First-principles data

[r²SCAN] amorphous phase of In-Ga-Zn-O with 2:1:3 cation stoichiometry, O atom (bonded to 1 In, 1 Ga and 2 Zn; 3.04 Å from the defect) at an O vacancy with one H 3.6 Å away (charge -1; as H on metal; the missing O was bonded to 1 In, 2 Ga and 1 Zn; the metals nearest to the vacant site are Ga at 1.3 Å, In at 1.7 Å, Zn at 2.7 Å, Ga at 3.1 Å and Zn at 3.3 Å) (remark: such values missed their lab check; a learned potential made the glass; metals trap two of the electrons, and in HSE06 such forms are almost never as stable as charge +1; the sign means little, as η is near 1): ¹⁷O quadrupole coupling constant (C_Q) = -2.85 MHz, asymmetry parameter η of the electric field gradient tensor = 0.92
[HSE06 on r²SCAN geometries] indium gallium oxide (amorphous, 3 In per 1 Ga), O atom (bonded to 3 In and 1 Ga; 3.22 Å from the defect) at an O vacancy (charge +2; the missing O was bonded to 3 In and 1 Ga; nearest metals In at 2.1 Å, Ga at 2.4 Å, In at 2.5 Å, In at 2.7 Å and Ga at 3.3 Å) (remark: such values missed their lab check; a learned potential made the glass): ¹⁷O quadrupole coupling constant (C_Q) = -1.57 MHz
[r²SCAN] indium zinc oxide (amorphous, 5 In per 1 Zn), O atom (bonded to 4 In; 2.91 Å from the defect) at an O vacancy (charge +2; the missing O was bonded to 3 In; nearest metals In at 2.3 Å, In at 2.5 Å, In at 2.8 Å, In at 3.2 Å and In at 3.2 Å) (remark: such values missed their lab check; a learned potential made the glass): ¹⁷O quadrupole coupling constant (C_Q) = 2.81 MHz, asymmetry parameter η of the electric field gradient tensor = 0.73
[LAK on r²SCAN geometries] amorphous In-Ga oxide (In:Ga = 1:5), O atom (bonded to 3 Ga; 3.00 Å from the defect) at an O vacancy holding one H (charge -1; as H on metal; the missing O was bonded to 1 In and 2 Ga; nearest metals Ga at 1.8 Å, In at 2.1 Å, Ga at 2.1 Å, Ga at 3.4 Å and Ga at 3.6 Å) (remark: such values missed their lab check; a learned potential made the glass; metals trap two of the electrons, and in HSE06 such forms are almost never as stable as charge +1): ¹⁷O quadrupole coupling constant (C_Q) = 4.30 MHz
[r²SCAN] amorphous phase of In-Ga-Zn-O with 1:1:4 cation stoichiometry, O atom (bonded to 1 In and 3 Zn; 3.85 Å from the defect) at an O vacancy (charge 0; the missing O was bonded to 4 Zn; nearest metals Zn at 1.6 Å, Zn at 1.9 Å, Zn at 1.9 Å, Zn at 3.0 Å and In at 3.6 Å) (remark: such values missed their lab check; a learned potential made the glass): ¹⁷O quadrupole coupling constant (C_Q) = -2.44 MHz, asymmetry parameter η of the electric field gradient tensor = 0.86
[HSE06 on r²SCAN geometries] gallium zinc oxide (amorphous, 2 Ga per 1 Zn), O atom (bonded to 3 Ga; 3.88 Å from the defect) at an O vacancy holding two H (charge +2; as one H on metal and a hydroxyl; the missing O was bonded to 2 Ga and 1 Zn; nearest metals Ga at 1.7 Å, Zn at 2.0 Å, Ga at 2.5 Å, Zn at 2.9 Å and Ga at 3.1 Å) (remark: such values missed their lab check; a learned potential made the glass; includes a lasting rearrangement of the glass): ¹⁷O quadrupole coupling constant (C_Q) = 4.49 MHz
[HSE06 on r²SCAN geometries] amorphous In-Ga-Zn oxide (In:Ga:Zn = 3:2:1), O atom (bonded to 1 In, 2 Ga and 1 Zn; 3.16 Å from the defect) at interstitial H (charge -1; as H on metal; nearest metals In at 1.8 Å, In at 2.2 Å, Zn at 2.8 Å, In at 3.2 Å and Ga at 3.4 Å) (remark: such values missed their lab check; a learned potential made the glass; usually not the lowest form at this charge): ¹⁷O quadrupole coupling constant (C_Q) = -3.70 MHz
[r²SCAN] Ga2O3 with an amorphous structure, O atom (bonded to 3 Ga; 3.39 Å from the defect) at interstitial H (charge -1; as H on metal; nearest metals Ga at 1.6 Å, Ga at 1.8 Å, Ga at 2.8 Å, Ga at 2.9 Å and Ga at 3.0 Å) (remark: such values missed their lab check; a learned potential made the glass; usually not the lowest form at this charge): ¹⁷O quadrupole coupling constant (C_Q) = 5.16 MHz, asymmetry parameter η of the electric field gradient tensor = 0.58
[LAK on r²SCAN geometries] amorphous phase of In-Ga-Zn-O with 4:1:1 cation stoichiometry, O atom (bonded to 3 In; 2.83 Å from the defect) at an O vacancy holding one H (charge -1; as H on metal; the missing O was bonded to 4 In; nearest metals In at 1.9 Å, In at 1.9 Å, In at 2.2 Å, In at 2.7 Å and In at 3.9 Å) (remark: such values missed their lab check; a learned potential made the glass; it may ionize in a larger cell; metals trap two of the electrons, and in HSE06 such forms are almost never as stable as charge +1): ¹⁷O quadrupole coupling constant (C_Q) = 4.76 MHz
[LAK on r²SCAN geometries] amorphous In-Ga-Zn oxide (In:Ga:Zn = 10:1:1), O atom (bonded to 3 In and 1 Zn at 2.06 to 2.19 Å), defect-free, quenched sample 5 (remark: such values missed their lab check; a learned potential made the glass; the sign means little, as η is near 1): ¹⁷O quadrupole coupling constant (C_Q) = -2.37 MHz
[r²SCAN with semicore states] amorphous In-Ga oxide (In:Ga = 1:2), O atom (bonded to 1 In and 2 Ga at 1.81 to 2.19 Å), defect-free, quenched sample 8 (remark: such values missed their lab check; a learned potential made the glass): ¹⁷O quadrupole coupling constant (C_Q) = 5.68 MHz
[LAK on r²SCAN geometries] indium zinc oxide (amorphous, 1 In per 5 Zn), O atom (bonded to 4 Zn; 3.21 Å from the defect) at interstitial H (charge +1; as a hydroxyl; nearest metals Zn at 2.2 Å, Zn at 2.3 Å, Zn at 2.4 Å, Zn at 2.5 Å and Zn at 2.6 Å) (remark: such values missed their lab check; a learned potential made the glass): ¹⁷O quadrupole coupling constant (C_Q) = 3.67 MHz
[r²SCAN] amorphous In-Ga-Zn oxide (In:Ga:Zn = 1:2:1), O atom (bonded to 1 In and 2 Ga; 3.69 Å from the defect) at an O vacancy (charge 0; the missing O was bonded to 1 In, 1 Ga and 1 Zn; nearest metals In at 1.3 Å, Ga at 1.7 Å, Zn at 3.2 Å, In at 3.4 Å and Zn at 3.5 Å) (remark: such values missed their lab check; a learned potential made the glass; includes a lasting rearrangement of the glass): ¹⁷O quadrupole coupling constant (C_Q) = 4.96 MHz, asymmetry parameter η of the electric field gradient tensor = 0.83
[HSE06 on r²SCAN geometries] In2O3 with an amorphous structure, O atom (bonded to 4 In; 3.75 Å from the defect) at interstitial H (charge -1; as H on metal; nearest metals In at 2.1 Å, In at 2.2 Å, In at 2.4 Å, In at 2.5 Å and In at 3.2 Å) (remark: such values missed their lab check; a learned potential made the glass; usually not the lowest form at this charge; includes a lasting rearrangement of the glass): ¹⁷O quadrupole coupling constant (C_Q) = -1.66 MHz
[HSE06 on r²SCAN geometries] amorphous In-Ga-Zn oxide (In:Ga:Zn = 3:1:2), O atom (bonded to 2 In and 2 Zn; 3.62 Å from the defect) at an O vacancy (charge +2; the missing O was bonded to 3 In; nearest metals In at 2.5 Å, In at 2.6 Å, In at 3.0 Å, Zn at 3.2 Å and Zn at 3.4 Å) (remark: such values missed their lab check; a learned potential made the glass): ¹⁷O quadrupole coupling constant (C_Q) = -2.45 MHz
[HSE06 on r²SCAN geometries] amorphous In-Ga-Zn oxide (In:Ga:Zn = 1:4:1), O atom (bonded to 1 In, 2 Ga and 1 Zn; 2.65 Å from the defect) at interstitial H (charge -1; as a hydroxyl; nearest metals Ga at 2.5 Å, In at 2.7 Å, In at 2.8 Å, In at 3.2 Å and Ga at 3.2 Å) (remark: such values missed their lab check; a learned potential made the glass; metals trap two of the electrons, and in HSE06 such forms are almost never as stable as charge +1): ¹⁷O quadrupole coupling constant (C_Q) = -3.35 MHz
[LAK on r²SCAN geometries] amorphous phase of In-Ga-Zn-O with 3:1:1 cation stoichiometry, O atom (bonded to 1 In, 1 Ga and 1 Zn; 2.92 Å from the defect) at an O vacancy (charge 0; the missing O was bonded to 4 In; nearest metals In at 1.8 Å, In at 2.1 Å, In at 2.4 Å, In at 2.6 Å and In at 3.8 Å) (remark: such values missed their lab check; a learned potential made the glass): ¹⁷O quadrupole coupling constant (C_Q) = 4.27 MHz
[HSE06 on r²SCAN geometries] gallium zinc oxide (amorphous, 1 Ga per 5 Zn), O atom (bonded to 2 Ga and 1 Zn; 3.31 Å from the defect) at an O vacancy (charge 0; the missing O was bonded to 1 Ga and 3 Zn; nearest metals Ga at 1.6 Å, Zn at 1.7 Å, Zn at 2.6 Å, Zn at 2.8 Å and Ga at 3.2 Å) (remark: such values missed their lab check; a learned potential made the glass; the sign means little, as η is near 1): ¹⁷O quadrupole coupling constant (C_Q) = -5.13 MHz
[HSE06 on r²SCAN geometries] indium gallium oxide (amorphous, 2 In per 1 Ga), O atom (bonded to 3 In and 1 Ga; 2.99 Å from the defect) at interstitial H (charge -1; as a hydroxyl; nearest metals In at 2.4 Å, Ga at 2.4 Å, In at 2.6 Å, In at 2.6 Å and In at 3.1 Å) (remark: such values missed their lab check; a learned potential made the glass; metals trap two of the electrons, and in HSE06 such forms are almost never as stable as charge +1; includes a lasting rearrangement of the glass): ¹⁷O quadrupole coupling constant (C_Q) = -2.14 MHz
[LAK on r²SCAN geometries] amorphous phase of In-Ga-Zn-O with 1:3:6 cation stoichiometry, O atom (bonded to 1 Ga and 2 Zn; 3.31 Å from the defect) at interstitial H (charge -1; as a hydroxyl; nearest metals Zn at 2.4 Å, Ga at 2.4 Å, Zn at 2.5 Å, Zn at 2.6 Å and Ga at 2.6 Å) (remark: such values missed their lab check; a learned potential made the glass; metals trap two of the electrons, and in HSE06 such forms are almost never as stable as charge +1; includes a lasting rearrangement of the glass): ¹⁷O quadrupole coupling constant (C_Q) = 3.86 MHz
[HSE06 on r²SCAN geometries] amorphous In-Ga-Zn oxide (In:Ga:Zn = 2:3:1), O atom (bonded to 2 Ga and 1 Zn; to 2 Ga without the defect; 3.92 Å from the defect) at an O vacancy (charge +2; the missing O was bonded to 2 In, 1 Ga and 1 Zn; nearest metals In at 2.0 Å, Zn at 2.0 Å, In at 2.4 Å, Ga at 2.6 Å and Ga at 3.6 Å) (remark: such values missed their lab check; a learned potential made the glass): ¹⁷O quadrupole coupling constant (C_Q) = -6.64 MHz
[HSE06 on r²SCAN geometries] indium zinc oxide (amorphous, 1 In per 2 Zn), O atom (bonded to 4 Zn; 2.92 Å from the defect) at interstitial H (charge -1; as H on metal; nearest metals Zn at 1.6 Å, Zn at 1.8 Å, Zn at 2.5 Å, In at 2.9 Å and Zn at 3.3 Å) (remark: such values missed their lab check; a learned potential made the glass; usually not the lowest form at this charge): ¹⁷O quadrupole coupling constant (C_Q) = -1.64 MHz
[HSE06 on r²SCAN geometries] amorphous Ga-Zn oxide (Ga:Zn = 5:1), O atom (neighbours Ga at 1.84 Å (which has 4 O), Ga at 1.98 Å (4 O), Ga at 2.12 Å (5 O), Ga at 2.25 Å (5 O); 2.4 Å from the defect) at an O vacancy holding two H (charge 0; as two H on metals; the missing O was bonded to 3 Ga; nearest metals Ga at 1.7 Å, Ga at 1.9 Å, Ga at 2.1 Å, Zn at 2.9 Å and Ga at 3.0 Å) (remark: such values missed their lab check; a learned potential made the glass): ¹⁷O quadrupole coupling constant (C_Q) = -4.11 MHz, asymmetry parameter η of the electric field gradient tensor = 0.53
[HSE06 on r²SCAN geometries] gallium zinc oxide (amorphous, 1 Ga per 1 Zn), O atom (neighbours Ga at 1.87 Å (which has 4 O), Ga at 1.90 Å (3 O), Zn at 2.05 Å (4 O); 2.06 Å from the defect) at an O vacancy (charge 0; the missing O was bonded to 2 Ga and 1 Zn; nearest metals Ga at 1.4 Å, Zn at 1.9 Å, Ga at 2.0 Å, Ga at 3.3 Å and Ga at 3.4 Å) (remark: such values missed their lab check; a learned potential made the glass): ¹⁷O quadrupole coupling constant (C_Q) = 6.13 MHz, asymmetry parameter η of the electric field gradient tensor = 0.34